With AM05, we obtain for Va_Cr^× in CrN in I4/mmm, No. 139 (periodic cell with 32 atoms) (remark: doubtful) a density of states within about 0.4 eV of the Fermi level of 0.759 states/eV per atom and a spin polarisation near the Fermi level of 5.20 %.